Compound & Space group & System & Method & Remark & Result \\
\hline
oxygen vacancy (V_O) in amorphous indium zinc oxide with In:Zn = 2:1 & - & average over sites & HISS & a learned potential made the glass; not checked against measurements & E$_{a}$,min (single vacancy hop, q = +2) 0.73 eV \\
normal Si-O bond near the interface of a-La$_{2}$O$_{3}$ on a-SiO$_{2}$ & - & 2.7 Å into the amorphous SiO2 from interface 1, total charge 0, reaction: Si-O + H2O → Si-OH + H-O & RPBE & one path at one site in one model; not checked against measurements & ΔE$_{IS}$ vs. neutral site + H$_{2}$O(g) 1.39 eV; energy of the final state with respect to the neutral site plus free H$_{2}$O -0.01 eV \\
Cl on the Cu site at the (101)[010] symmetric tilt grain boundary of θ-CuAl$_{2}$ & - & boundary loaded with 1.08 solute atoms per nm² & r²SCAN + Landauer transport & this method missed its lab check on pure metals' clean boundaries; a lower structure of the clean boundary exists & impurity-induced excess boundary resistance (resistance × area) 0.198 fΩ m²; area-normalized resistance 0.868 fΩ m²; mean electron reflection probability 45.9 %; areal Landauer conductance 0.5286 ×10¹⁵ S/m² \\
amorphous multicomponent oxide with In, Ga and Zn cations in a mole ratio of 1:3:2 & - & O atom (neighbours Ga at 1.85 Å (which has 4 O), Ga at 1.87 Å (4 O), Zn at 2.14 Å (3 O), Zn at 2.31 Å (4 O); 2.53 Å from the defect) at an O vacancy (charge 0; the missing O was bonded to 1 Ga and 3 Zn; nearest metals Zn at 1.4 Å, Ga at 1.6 Å, Zn at 2.0 Å, Zn at 2.0 Å and Ga at 3.1 Å) & r²SCAN with a full core hole & such values missed their lab check; a learned potential made the glass & E$_{onset}$(with defect) − E$_{onset}$(without defect) for the same atom's O K-edge absorption 0.24 eV; O K-edge NEXAFS centroid shift referenced to the same atom without the defect -0.11 eV \\
Hf/N-terminated HfN(100) with adsorbed Hf(NH)Cl$_{4}$ & - & - & r²SCAN+rVV10//rev-vdW-DF2 & the same calculation in rev-vdW-DF2 missed its lab check; the program warned about an electronic state & E$_{f}$ (vs. Hf(s), HCl(g), NH$_{3}$(g), H$_{2}$(g)) -12.24 eV \\
substitutional Cl at a top-layer Si site of the Si-terminated IrSi(011) surface & - & lattice parameters b < a < c, Cl moves off the lattice site on relaxation & RPBE on rescaled rev-vdW-DF2 geometries & the same calculation in rev-vdW-DF2 missed its lab check on pure metals & substitution energy ΔE$_{sub}$ (Cl source: HCl gas minus 0.5 H$_{2}$, Si sink: solid Si) 1.67 eV \\
Ti$_{2}$CN & I4$_{1}$/amd, #141 & Ag diffusion via vacancies, ordered-alloy cell, substitutional defect at Ti as a complex with a Ti monovacancy & optB86b-vdW on r²SCAN geometries & the same calculation in r2SCAN missed its lab check & E$_{a}$ for diffusion at constant c$_{v}$ 3.50 eV \\
clean Si(001)-(2×1) surface & - & reaction 2 P (top layer) → P2(g) + a dimer vacancy (desorption of a group V dimer) at the two atoms of one dimer (bare P and bare P), 2.36 nm² slab cell & rev-vdW-DF2//r²SCAN+rVV10 & not checked against measurements; its electronic state is in doubt & ΔE$_{rxn}$ (separated products) 4.71 eV \\
an isolated pair of neutral Na and Pd atoms & - & lowest electronic state found & scalar-relativistic r²SCAN & - & energy gap between the two lowest electronic configurations found at 1.1 Å 0.32 eV; energy gap between the two lowest electronic configurations found at 2 Å 0.88 eV; energy gap between the two lowest electronic configurations found at 2.2 Å 0.71 eV \\
Rh & Fm$\bar{3}$m, #225 & osmium on a rhodium site at a coherent twin boundary (CTB) on (111) & DFT-r2SCAN & - & Bader charge of Os at the site nearest the fault plane 0.17 e; nearest-neighbor distance of Os on the site nearest the fault plane 2.664 Å; Bader charge of Os far from the fault 0.18 e; nearest-neighbor distance of Os far from the fault 2.669 Å; V$_{rel}$ (far from the fault) 0.2 Å³ \\
4H-SiC(0001) with 1 ML of OH (one atop each surface Si) & - & aniline adsorbed, lateral cell area: 0.98 nm² & transition-state theory on ωB97M-V//r²SCAN+rVV10 & not checked against measurements; on the hexagonally stacked one of this polytype's two terraces & activation energy for molecular desorption from the Arrhenius equation at 250 °C 0.57 eV; 150 °C rate constant for desorption as the intact molecule, as log10(k/s⁻¹) 10.2; 250 °C rate constant for desorption as the intact molecule, as log10(k/s⁻¹) 11.5; 350 °C rate constant for desorption as the intact molecule, as log10(k/s⁻¹) 12.4; 450 °C rate constant for desorption as the intact molecule, as log10(k/s⁻¹) 13.0 \\
amorphous In-Zn mixed oxide with a molar In-to-Zn ratio of 1:3 & - & In atom (neighbours O at 2.11, 2.18, 2.19 and 2.27 Å; nearest metal Zn at 3.01 Å; 2.17 Å from the defect) with the most spin in its sphere at an O vacancy (charge +1; the missing O was bonded to 2 In and 1 Zn; nearest metals Zn at 1.8 Å, In at 2.2 Å, In at 2.3 Å, Zn at 3.2 Å and Zn at 3.3 Å) & HSE06 on r²SCAN geometries & not checked against measurements; a learned potential made the glass; it may ionize in a larger cell; this method's Ga and In couplings were 30 to 70% too small in two measured radicals; the isotropic part lacks core polarization; this form is never the stable one in HSE06 & isotropic hyperfine interaction with the indium-115 nucleus 3872 MHz; ¹¹⁵In hyperfine coupling tensor principal component (smallest in magnitude) 3793 MHz; ¹¹⁵In hyperfine coupling tensor principal component (intermediate in magnitude) 3802 MHz; strongest principal hyperfine coupling to the indium-115 nucleus 4021 MHz \\
amorphous multicomponent oxide with In, Ga and Zn cations in a mole ratio of 2:1:1 & - & O atom (bonded to 2 In and 1 Ga at 1.85 to 2.19 Å), defect-free, melt-quenched sample 7 & HSE06 on r²SCAN geometries & such values missed their lab check; a learned potential made the glass & ¹⁷O quadrupolar coupling constant C_Q 5.43 MHz \\
clean Ru(0001) & - & reaction Ru(chd)(CO)3 → Ru(chd)(CO)3* (between the inhibitors; Ru(chd)(CO)3 = tricarbonyl(1,3-cyclohexadiene)ruthenium) at a full inhibitor layer of bis(dimethylamino)dimethylsilane (bound by SiMe2(NMe2)2 → SiC6H17N2* + ½ H2; 1.9 per nm²), lateral cell area: 1.57 nm² & optB88-vdW//r²SCAN+rVV10 & not checked against measurements; the inhibitors move aside, over an unknown barrier & reaction energy from the separated reactants to the adsorbed products -1.42 eV \\
Nb on Mo's site in free-standing monolayer MoS2 (2H) under 4% biaxial tension & - & - & dielectric-dependent range-separated hybrid r²SCAN & a charge is only barely stable; such values missed their lab check & (0/+1) level relative to the valence band maximum 0.04 eV; donor ionization energy (0/+1) 1.72 eV; defect level ε(+1/0) with respect to the vacuum level -6.32 eV \\
H-passivated Si(100)-2×1 with each dimer atom bonded to one H & - & reaction Si-H* + SiH3Cl → Si-SiH3* + HCl, lateral cell area: 1.18 nm² & r²SCAN+rVV10 & not checked against measurements & reaction energy from the separated reactants to the adsorbed products 0.49 eV; ΔE$_{rxn}$ (separated reactants → separated products) 0.62 eV; desorption energy of the gaseous by-product 0.13 eV \\
gas-phase reaction Hf(OMe)4(py) → Hf(OMe)4 + pyridine & - & py: pyridine & a collision-limit estimate on PBE0-D3(BJ) & not checked against measurements; at the collision or kT/h limit & log10 of the upper-bound first-order rate constant (s⁻¹) in the high-pressure limit at 400 °C 13.1 \\
hydrogen transfer from adsorbed CH$_{2}$CHC to the N-terminated ε-TaN(10$\bar{1}$1) surface to form adsorbed CHCHC & - & - & RPBE//rev-vdW-DF2 & - & activation energy (E$_{a}$) relative to the adsorbed reactant state 1.07 eV \\
unsupported ($\bar{1}$01) nanosheet comprising 8 cationic layers of m-HfO$_{2}$ (P21/c) & - & 3 O adsorbed as peroxide per 35 Å² cell on each surface & r²SCAN+rVV10 & not checked against measurements & avg. cation Bader charge, cation layer no. 1 from surface, avg. of both faces 2.62 e; avg. cation Bader charge, cation layer no. 2 from surface, avg. of both faces 2.65 e; avg. cation Bader charge, cation layer no. 3 from surface, avg. of both faces 2.65 e; avg. cation Bader charge, cation layer no. 4 from surface, avg. of both faces 2.65 e \\
aqueous-phase [Cu(C$_{4}$H$_{4}$O$_{6}$)(H$_{2}$O)$_{3}$] & - & octahedral, doublet, ligand bound by 1 alcohol OH and 2 carboxyl O, protonated at alcohol O and coordinated alcohol O; ligand, in any protonation state: L-tartrate & ωB97M-V/SMD//B3LYP-D4 with 12 explicit outer waters & - & total IAO charge of the explicit outer hydration shell 0.22 e \\
GaAs & F$\bar{4}$3m, #216 & uniaxial tension along [100] superimposed on a constant hydrostatic pressure of 8 GPa, other stress components relaxed, stress and strain relative to the hydrostatic state & DFT-r2SCAN & - & volume change at 1% tensile strain 0.3 %; volume change at 2.5% tensile strain 0.7 %; volume change at 5% tensile strain 1.5 %; volume change at 7.5% tensile strain 2.4 %; volume change at 10% tensile strain 3.4 %; volume change at 12.5% tensile strain 4.4 % \\
β-Ga$_{2}$O$_{3}$ & C2/m, #12 & As substitutional on O (AsO), charge 0, spin 1/2, on the O site with 3 Ga at a mean 1.91 Å, about Cs symmetry, nucleus: Ga with 6 O at 1.94 to 2.09 Å, 4.46 Å from the atom with the most spin, mean of 2 alike & DFT-HSE06 & this charge is never the stable one; the isotropic part lacks core polarization & isotropic hyperfine parameter a(⁶⁹Ga) 24.7 MHz; Ga-69 dipolar hyperfine constant A$_{dip}$ (A∥ = A$_{iso}$ + 2A_dip) 2.11 MHz \\
amorphous SiO2 with 4.1 OH per nm² & - & reaction Mo(cht)(CO)3 → Mo(cht)(CO)2* + CO (Mo(cht)(CO)3 = tricarbonyl(cycloheptatriene)molybdenum) at a full inhibitor layer of butylphosphonic acid (bound by BuPO3H2 + OH* → PC4H10O3* + H2O; 3.4 per nm²), less one molecule per cell,, 1.45 nm² cell & ωB97M-V//r²SCAN+rVV10 & not checked against measurements; a spectator ligand has slipped on or left its metal; one patch of a glass that a learned potential made; the slab has a lower form & reaction energy from the separated reactants to the adsorbed products 0.95 eV; ΔE$_{rxn}$ (separated reactants → separated products) 1.11 eV \\
bare Mo(110) versus hydroxylated monoclinic ZrO2(-111), with 4.5 bridging OH per nm² & - & initial uptake of MoOCl4 with no inhibitor, precursor at 10 Pa & transition-state theory on rev-vdW-DF2//r²SCAN+rVV10 (no better than guessing on published processes) & this method missed its lab check on sticking probabilities; first steps on ideal surfaces, not a film's selectivity; this approach missed its lab check on selectivity; uptake on Mo(110) may be too high & orders of magnitude by which uptake on Mo(110) is faster than on ZrO$_{2}$ at 250 °C 0.0; orders of magnitude by which uptake on Mo(110) is faster than on ZrO$_{2}$ at 400 °C 0.0; orders of magnitude by which uptake on Mo(110) is faster than on ZrO$_{2}$ at 550 °C 0.0 \\
gas-phase conversion of SiH(CH$_{3}$)$_{3}$ to SiI(CH$_{3}$)$_{3}$ via protonolysis by HI with release of H$_{2}$ & - & - & PW6B95-D3(BJ)//ωB97X-D3(BJ) & - & 298 K reaction enthalpy -88.0 kJ mol⁻¹ \\
Ta & Im-3m & C migration by the interstitial mechanism & PBEsol + harmonic transition-state theory on rescaled r²SCAN geometries and vibrations & the same calculation in r2SCAN missed its lab check on diffusivities & log10 diffusivity (m²/s, T = 100 °C) -27.5; log10 diffusivity (m²/s, T = 400 °C) -18.2; log10 diffusivity (m²/s, T = 800 °C) -13.8; activation energy for diffusion from the Arrhenius slope at 400 °C 1.55 eV; base-10 logarithm of the Arrhenius prefactor for diffusion in m²/s at 400 °C -6.5 \\
atomic C on the Ru/Si-terminated CsCl-type RuSi(110) surface & - & C at its most stable site, 1.4 atoms/nm² & BEEF-vdW on rescaled rev-vdW-DF2 geometries & the same calculation in rev-vdW-DF2 missed its lab check on pure metals & E$_{ad}$ for CH$_{4}$(g) → C(ad) + 2 H$_{2}$(g) (E$_{ad}$ < 0 exothermic) 2.46 eV \\
gas-phase ion-pair formation e⁻ + Ge(OH)(OiPr) → Ge(OiPr)⁺ + OH⁻ + e⁻ & - & - & CCSD(T)//ωB97X-D3(BJ) & not checked against measurements & thermochemical reaction threshold ΔE(0 K) 9.07 eV \\
unsupported (110) nanosheet comprising 8 cationic layers of m-Hf$_{0.5}$Zr$_{0.5}$O$_{2}$ (P21/c) & - & interleaved Hf and Zr planes, top and bottom surfaces each with 4 H$_{2}$O adsorbed per 38 Å² cell & PBEsol on r²SCAN+rVV10 geometries & not checked against measurements; some molecules are loosely bound and turn easily; sensitive to the arrangement of H & vacuum-level difference ΔE$_{vac}$ between the two sides (absolute value) 0.11 eV \\
a-InGaZnO$_{4}$ cooled at a rate of 3 × 10¹² K/s & - & 24 In atoms, defect-free, melt-quenched sample 3 & HSE06 on r²SCAN geometries & such values missed their lab check, which had only other elements; a learned potential made the glass & site-averaged absolute value of C_Q for ¹¹⁵In (all In sites) 214 MHz; magnitude of the ¹¹⁵In quadrupole coupling constant C_Q averaged over the 9 atoms with 5 O nearest neighbors 216 MHz; magnitude of the ¹¹⁵In quadrupole coupling constant C_Q averaged over the 14 atoms with 6 O nearest neighbors 205 MHz \\
amorphous In-Ga-Zn oxide (In:Ga:Zn = 1:2:1) & - & O atom (bonded to 1 In and 2 Ga; 3.59 Å from the defect) at an O vacancy (charge +2; the missing O was bonded to 1 In and 2 Ga; nearest metals Ga at 2.0 Å, In at 2.4 Å, Ga at 2.6 Å, Zn at 2.6 Å and In at 3.2 Å) & DFT-r2SCAN & such values missed their lab check; a learned potential made the glass; includes a lasting rearrangement of the glass & ¹⁷O quadrupolar coupling constant C_Q 5.22 MHz; asymmetry parameter of the nuclear quadrupole interaction 0.31 \\
transition state of the gas-phase protolysis Rh(acac)(cod) + HCOOH → Rh(HCOO)(cod) + Hacac & - & singlet path; Hacac: acetylacetone (enol), acac: acetylacetonate, cod: 1,5-cyclooctadiene & ωB97X-D3(BJ) & - & Rh-O distance (breaking bond) 2.10 Å; Mayer bond order of the scissile rhodium–oxygen bond 0.32; H-O distance (breaking bond) 1.20 Å; Mayer bond order of the scissile hydrogen–oxygen bond 0.54; incipient Rh–O bond distance 2.11 Å; forming-bond Rh-O Mayer BO 0.32 \\